Relaxed structures from a DFT study of the etch step (*Ge)SiH2(OH) → *GeH + SiH(OH)(g) (SiH(OH) leaving) on Ge(111), with one H on each top Ge atom

They can include metastable forms, forms that only their symmetry keeps from distorting, and reference structures, such as a clean host or a free molecule. Many lattices were held, and may come from another functional. Learned potentials proposed many of the starting structures, and made any amorphous part.

A slab (54 Ge, 20 H, 1 O and 1 Si atoms), relaxed in r2SCAN+rVV10 with the first 27 atoms held:
76
Lattice="11.9997 0 0 -5.9999 10.3921 0 0 0 25" pbc="T T F"
H 0 0 6
H 4 0 6
H 8 0 6
H -2 3.464 6
H 2 3.464 6
H 6 3.464 6
H -4 6.928 6
H 0 6.928 6
H 4 6.928 6
Ge 0 0 7.541
Ge 4 0 7.541
Ge 8 0 7.541
Ge -2 3.464 7.541
Ge 2 3.464 7.541
Ge 6 3.464 7.541
Ge -4 6.928 7.541
Ge 0 6.928 7.541
Ge 4 6.928 7.541
Ge 0 2.309 8.358
Ge 4 2.309 8.358
Ge 8 2.309 8.358
Ge -2 5.773 8.358
Ge 2 5.773 8.358
Ge 6 5.773 8.358
Ge -4 9.237 8.358
Ge 0 9.237 8.358
Ge 4 9.237 8.358
Ge 0 2.31 10.797
Ge 4 2.312 10.794
Ge 8 2.31 10.797
Ge -2 5.773 10.797
Ge 2 5.773 10.796
Ge 5.998 5.773 10.797
Ge -4 9.238 10.796
Ge 0.002 9.239 10.795
Ge 4.002 9.237 10.797
Ge 2.003 1.156 11.611
Ge 6.001 1.154 11.612
Ge 10.001 1.153 11.617
Ge 0.002 4.619 11.617
Ge 3.999 4.618 11.618
Ge 8 4.619 11.617
Ge -1.997 8.082 11.613
Ge 2.002 8.082 11.612
Ge 6.002 8.08 11.615
Ge 2.003 1.157 14.053
Ge 6.003 1.152 14.055
Ge 10.001 1.152 14.062
Ge 0.006 4.606 14.064
Ge 4.003 4.627 14.061
Ge 8.001 4.617 14.06
Ge -2.002 8.085 14.059
Ge 2.022 8.075 14.054
Ge 5.997 8.081 14.059
Ge 0.005 0 14.841
Ge 4.002 0.001 14.842
Ge 6.002 3.46 14.843
Ge 10 3.461 14.847
Ge 0.006 6.925 14.821
Ge 7.999 6.926 14.844
Ge 2.002 10.385 14.842
Ge 2.011 3.46 14.852
Ge 4.013 6.924 14.886
H 0.016 0.002 16.392
H 2.011 3.446 16.4
H -1.994 3.46 16.397
H 6.009 3.451 16.393
H -3.996 6.926 16.395
H -0.004 6.938 16.383
H -1.994 10.391 16.392
H 2 10.384 16.393
Si 3.894 6.934 17.267
H 1.665 6.552 17.398
H 4.018 8.342 17.731
O 2.493 6.23 17.771
H 4.989 6.127 17.852

A slab (54 Ge, 20 H, 1 O and 1 Si atoms), relaxed in r2SCAN+rVV10 with the first 27 atoms held:
76
Lattice="11.9997 0 0 -5.9999 10.3921 0 0 0 25" pbc="T T F"
H 0 0 6
H 4 0 6
H 8 0 6
H -2 3.464 6
H 2 3.464 6
H 6 3.464 6
H -4 6.928 6
H 0 6.928 6
H 4 6.928 6
Ge 0 0 7.541
Ge 4 0 7.541
Ge 8 0 7.541
Ge -2 3.464 7.541
Ge 2 3.464 7.541
Ge 6 3.464 7.541
Ge -4 6.928 7.541
Ge 0 6.928 7.541
Ge 4 6.928 7.541
Ge 0 2.309 8.358
Ge 4 2.309 8.358
Ge 8 2.309 8.358
Ge -2 5.773 8.358
Ge 2 5.773 8.358
Ge 6 5.773 8.358
Ge -4 9.237 8.358
Ge 0 9.237 8.358
Ge 4 9.237 8.358
Ge -0.001 2.307 10.797
Ge 3.994 2.309 10.798
Ge 7.996 2.308 10.796
Ge -2.002 5.772 10.796
Ge 1.998 5.772 10.796
Ge 5.992 5.773 10.796
Ge -4.006 9.234 10.796
Ge -0.003 9.233 10.797
Ge 3.995 9.235 10.795
Ge 1.998 1.149 11.62
Ge 5.996 1.151 11.613
Ge 9.998 1.152 11.615
Ge -0.001 4.616 11.615
Ge 3.996 4.617 11.622
Ge 7.996 4.619 11.609
Ge -2.004 8.08 11.616
Ge 1.999 8.079 11.617
Ge 5.993 8.08 11.615
Ge 5.996 1.145 14.056
Ge 1.997 1.153 14.066
Ge 9.997 1.151 14.058
Ge -0.001 4.615 14.057
Ge 3.989 4.638 14.071
Ge 8.002 4.619 14.051
Ge -1.999 8.075 14.061
Ge 2.012 8.071 14.062
Ge 5.988 8.08 14.059
Ge 5.997 3.462 14.823
Ge 9.999 3.46 14.837
Ge 0.006 6.922 14.843
Ge 7.994 6.925 14.841
Ge -2.002 10.384 14.844
Ge 1.999 10.384 14.837
Ge 5.997 10.389 14.849
Ge 1.998 3.463 14.852
Ge 4.006 6.937 14.908
H 1.988 3.464 16.401
H 6.027 3.453 16.383
H 10.001 3.459 16.388
H -0.008 6.912 16.393
H 7.999 6.906 16.393
H -1.992 10.376 16.394
H 2 10.389 16.388
H 5.994 10.389 16.4
Si 4.073 6.927 17.303
H 5.035 4.895 17.563
H 5.16 7.851 17.727
O 4.291 5.407 17.895
H 2.784 7.397 17.862

A slab (54 Ge, 20 H, 1 O and 1 Si atoms), relaxed in r2SCAN+rVV10 with the first 27 atoms held:
76
Lattice="11.9997 0 0 -5.9999 10.3921 0 0 0 25" pbc="T T F"
H 0 0 6
H 4 0 6
H 8 0 6
H -2 3.464 6
H 2 3.464 6
H 6 3.464 6
H -4 6.928 6
H 0 6.928 6
H 4 6.928 6
Ge 0 0 7.541
Ge 4 0 7.541
Ge 8 0 7.541
Ge -2 3.464 7.541
Ge 2 3.464 7.541
Ge 6 3.464 7.541
Ge -4 6.928 7.541
Ge 0 6.928 7.541
Ge 4 6.928 7.541
Ge 0 2.309 8.358
Ge 4 2.309 8.358
Ge 8 2.309 8.358
Ge -2 5.773 8.358
Ge 2 5.773 8.358
Ge 6 5.773 8.358
Ge -4 9.237 8.358
Ge 0 9.237 8.358
Ge 4 9.237 8.358
Ge -0.001 2.308 10.796
Ge 3.999 2.308 10.796
Ge 8.001 2.311 10.799
Ge -2.002 5.771 10.798
Ge 1.999 5.771 10.795
Ge 6.001 5.772 10.803
Ge -4.001 9.235 10.795
Ge -0.001 9.237 10.787
Ge 4.002 9.235 10.796
Ge 2 1.151 11.614
Ge 6.002 1.151 11.607
Ge 10.001 1.152 11.617
Ge 0 4.617 11.616
Ge 3.999 4.617 11.621
Ge 7.999 4.618 11.634
Ge -1.996 8.083 11.607
Ge 1.999 8.082 11.601
Ge 6.002 8.081 11.629
Ge 6.004 1.151 14.045
Ge -1.994 8.08 14.045
Ge 2.001 8.081 14.039
Ge 2.005 1.15 14.056
Ge 9.999 1.153 14.059
Ge -0.002 4.623 14.059
Ge 3.999 4.593 14.076
Ge 8.004 4.627 14.085
Ge 6.038 8.093 14.087
Ge -1.994 3.459 14.849
Ge 1.988 3.455 14.846
Ge 0.007 6.933 14.839
Ge 4.029 6.92 14.827
Ge -1.99 10.387 14.835
Ge 2.001 10.385 14.837
Ge 0.003 0.011 14.854
Ge 6.012 3.45 14.855
Ge -3.969 6.931 14.883
H 0.009 0.019 16.403
H 1.986 3.444 16.396
H 6.02 3.371 16.404
H -1.979 3.452 16.398
H 0.015 6.935 16.388
H -3.88 6.954 16.423
H 3.646 7.216 16.398
H -1.985 10.388 16.385
H 1.998 10.383 16.387
Si 4.986 6.237 17.223
H 4.104 4.208 17.556
O 3.965 5.099 17.892
H 4.644 7.421 18.106

A free molecule (2 H, 1 O and 1 Si atoms), relaxed in r2SCAN+rVV10:
4
pbc="F F F"
Si 0.848 0.325 -0.097
H 0.399 1.361 0.936
O -0.608 -0.467 -0.12
H -0.64 -1.219 -0.719
